Calculated properties

Within DFT-PBE, AgRuF8 (No. 10) is found to have a density of 3.67 g/cm³ and a cohesive energy of 3.20 eV/atom.